Task: estimate the HSEsol result for In<sub>2</sub>GaBAs<sub>4</sub> in Pmm2, orthorhombic.
Answer: volume per atom 22.2 Å^3/atom

Task: estimate the HSE06 hybrid DFT result for BaAlSiN<sub>3</sub> in P2<sub>1</sub>, monoclinic.
Answer: volume per atom 12.6 Å^3/atom

Q: What does PET-OMAD-S (machine-learned potential) give for CsYSnCl<sub>6</sub> in P312, trigonal?
A: The volume per atom is 36.5 Å^3/atom.

Task: estimate the SG4 result for Cu<sub>2</sub>ZrSe<sub>3</sub> in C2/m, monoclinic.
Answer: volume per atom 20.3 Å^3/atom